When the initial uptake of MoCl5 after the inhibitor pyridine (100 Pa; a full layer wherever it stays) on clean Mo(110) vs. amorphous SiO<sub>2</sub> with 4.1 OH/nm² (partial pressure of the precursor: 10 Pa) is calculated with transition-state theory on r2SCAN+rVV10 (no better than guessing on published processes) (remark: this method missed its lab check on sticking probabilities; first steps on ideal surfaces, not a film's selectivity; one patch of a glass that a learned potential made; the slab has a lower form; this approach missed its lab check on selectivity; uptake on Mo(110) may be too high; uptake on SiO2 may be too low), the base-10 logarithm of the uptake rate on Mo(110) relative to SiO<sub>2</sub> at 250 °C is 1.0 and the base-10 logarithm of the uptake rate on Mo(110) relative to SiO<sub>2</sub> at 400 °C is 1.8.